DFT results

[r2SCAN] orthorhombic ordered PbGe₀.₇₅Sn₀.₂₅ [Cmm2], (100) plane strained biaxially by +1%: volume = 34 Å³/atom
[PET-OMat-S (machine-learned potential)] Ca4HgSn2 [R-3m]: volume = 32 Å³/atom